Simulation summary

Within r²SCAN+rVV10, Y-substituted polar orthorhombic ZrO2 with Y on 6.25% of cation sites and 1.56% of the O sites vacant to compensate it ((111) film, biaxial strain ε = +2%, one quasi-random cation arrangement in a Zr30Y2O63 cell) is found to have a mean Born effective charge on Y atoms of 3.98 e, a mean Born effective charge on Zr atoms of 5.34 e and a mean Born effective charge on O atoms of -2.67 e. Y-doped tetragonal (P42/nmc) HfO2 with Y on 6.25% of cation sites and compensating vacancies on 1.56% of O sites (-1% biaxial strain relative to the polar phase's (111) plane, lowest-energy orientation for this phase, one Hf30Y2O63 SQS cell) was studied in r²SCAN+rVV10 (remark: the tetragonal cell is distorted, and is tetragonal only on average), where its mean Born effective charge on Y atoms equals 3.98 e, its mean Born effective charge on Hf atoms equals 5.21 e and its mean Born effective charge on O atoms equals -2.61 e. polar orthorhombic (space group No. 29) ZrO2 co-substituted with Y (6.25% of cation sites) and Ti (3.12% of cation sites) plus compensating O-site vacancies (1.56% of O sites) (fully relaxed, single Zr29Y2TiO63 SQS) was studied in r²SCAN+rVV10, where its mean Born effective charge on Y atoms equals 4.04 e, its mean Born effective charge on Zr atoms equals 5.35 e, its mean Born effective charge on Ti atoms equals 4.91 e and its mean Born effective charge on O atoms equals -2.67 e.